DD-PBE0 on HSE06 geometries run on diamond cubic Si (Fd-3m, no. 227), Cr(Si) defect, charge -1, spin 3/2, about C3v symmetry, nucleus: Si with 4 Si at 2.32 to 2.36 Å, 3.8 Å from the atom with the most spin, mean of 3 alike finished: site spin magnetisation (Voronoi-cell integration) = 0.002 electrons
r2SCAN on HSE06 geometries run on 4H-SiC (P63mc), interstitial N, 4H polytype, charge +2, spin 1/2, about Cs symmetry, nucleus: Si with 4 C at 1.84 to 1.90 Å, 2.67 Å from the atom with the most spin finished: site spin magnetisation (Voronoi-cell integration) = 0.055 electrons
r2SCAN on HSE06 geometries run on HfO2 (Pca21), vacancy of O next to a vacancy of O, charge -1, spin 1/2, on the O site with 4 Hf at a mean 2.18 Å and the O site with 4 Hf at a mean 2.18 Å, about C1 symmetry, nucleus: Hf with 6 O at 2.09 to 2.33 Å, 3.39 Å from the atom with the most spin (remark: this charge is never the stable one; the electron may be partly the host's own) finished: site spin magnetisation (Voronoi-cell integration) = 0.088 electrons